At the GFN1-xTB (tight binding) level, 4H-germanium carbide (P63mc) ((0001) plane strained biaxially by -1%) (remark: without LO-TO splitting) shows a top optical phonon of 691 cm-1.
According to PBEsol, fluorite-type PtSn2 (Fm-3m) (-2.4% (001) biaxial strain, out-of-plane dimension fixed) (remark: without LO-TO splitting) has a top optical phonon of 162 cm-1.